Calculated properties

[DFT-r2SCAN] m-zirconia, Ti-C pair (Ti_{Zr}–C_{O}), charge +2, on the O site with 3 Zr at 2.05 to 2.16 Å, atom: Ti with 6 O at 1.95 to 2.34 Å and 1 C at 1.98 Å, part of the defect: ground-state Bader charge of Ti = 2.08 e
[DFT-r2SCAN] HfB2 [P6/mmm], Ti migration by the vacancy mechanism, on Hf's site, paired with a vacancy of Hf: Bader charge on Ti in the most stable configuration = 1.53 e, Ti magnetic moment in the lowest-energy configuration = 0 μ_B, relaxation volume in the lowest-energy state = -6.6 Å^3, closest Ti-B contact in the lowest-energy structure = 2.47 Å, closest Ti-Hf contact in the lowest-energy structure = 3.12 Å
[DFT-r2SCAN] tantalum nitride (TaN) [P-62m, hexagonal], diffusion of interstitial Ti: Bader charge on Ti in the most stable configuration = 1.09 e, Ti magnetic moment in the lowest-energy configuration = 0 μ_B, relaxation volume in the lowest-energy state = 14.7 Å^3, closest Ti-N contact in the lowest-energy structure = 2.22 Å, closest Ti-Ta contact in the lowest-energy structure = 2.33 Å
[r2SCAN on r2SCAN+rVV10 geometries] Ge(100)(2×1) with 0.5 ML OH and 0.5 ML H paired on each dimer, with OH confined to one side of the row, Ti atom (in C6H18N3Ti; bonded to 3 N, and to O of the surface) of the adsorbed product of the step O-H* + Ti(NMe2)4 → O-Ti(NMe2)3* + HNMe2, surface concentration Γ = 0.78 nm⁻² (remark: the product may have lower forms; less sure, as electrons probably drifted into a level that the hole pulls down): Q_Bader of Ti (final state, incl. core-hole charge) = 1.81 e, gain in QTAIM electron population of the adsorbate due to the core hole (exaggerates the charge transfer) = 0.37
[DFT-r2SCAN] titanium disilicide (TiSi2) [P6222, hexagonal], C40 phase: q_Bader(Ti), 10-fold Si-coordinated site = 1.23 e, QB of Si (5 Si + 5 Ti neighbours) = -0.62 e
[DFT-r2SCAN] monoclinic HfO2(010) sandwiched between TiN(001) electrodes with an excess of 7.5 O atoms/nm², Ti atom (bonded to 5 N at 2.08 to 2.17 Å and 1 O at 2.09 Å; bonded to the added O; 4.4 Å into the electrode from the electrode's other outer plane) at interstitial O (2.4 Å into the electrode from the electrode's outer plane) in a stack (remark: one small model of the interface; includes a wider rearrangement of the stack): ground-state Bader charge of Ti = 1.87 e
[r2SCAN on r2SCAN+rVV10 geometries] hydroxylated anatase TiO2 (001) facet with 4.7 singly coordinated OH groups per nm², surface Ti atom (bonded to 6 O; 1.5 Å below the adsorbate-free surface's top heavy atom) beside intact adsorbed ClF3, surface concentration Γ = 0.78 nm⁻² (remark: the real surface's full reconstruction is left out; partly dissociated, with a bond stretched by over 18%): ground-state Bader charge of Ti = 2.34 e, Q_Bader of Ti (final state, incl. core-hole charge) = 2.14 e
[r2SCAN on r2SCAN+rVV10 geometries] bare (100) face of TiN, surface Ti atom (bonded to 5 N, and to C of the adsorbate; 0.2 Å above the adsorbate-free surface's top heavy atom) beside the adsorbed product of the step AlMe2Cl → AlMeCl* + Me*, surface concentration Γ = 0.86 nm⁻² (remark: the program warned about the relaxation's electronic state; the product may have lower forms): ground-state Bader charge of Ti = 1.94 e, Q_Bader of Ti (final state, incl. core-hole charge) = 1.55 e
[r2SCAN on r2SCAN+rVV10 geometries] bare Mo(110) surface, Ti atom (bonded to 4 Br, and to 4 Mo of the surface) of intact adsorbed TiBr4, surface concentration Γ = 0.89 nm⁻² (remark: partly dissociated, with a bond stretched by over 18%; at best metastable, as a reacted form is lower): ground-state Bader charge of Ti = 1.21 e, Q_Bader of Ti (final state, incl. core-hole charge) = 0.85 e, gain in QTAIM electron population of the adsorbate due to the core hole (exaggerates the charge transfer) = 1.27
[DFT-r2SCAN] TiN(001)/a-HfO2/a-SiO2/TiN(001) with 1.7 nm⁻² of excess O, Ti atom (bonded to 1 H at 1.76 Å and 6 N at 2.12 to 2.20 Å; bonded to the added H; 4.2 Å into the electrode from the electrode's outer plane against the amorphous HfO2) at interstitial H (3.2 Å into the electrode from the electrode's outer plane against the amorphous HfO2) in a stack (remark: one small model of the interface; the stack has a lower, rebuilt form): ground-state Bader charge of Ti = 1.77 e
[DFT-r2SCAN] hafnium silicate (HfSiO4) [I41/amd, tetragonal], Y-Ti pair (Y_{Hf}–Ti_{Hf}), charge -1, atom: Ti with 8 O at 1.98 to 2.37 Å, part of the defect: ground-state Bader charge of Ti = 2.39 e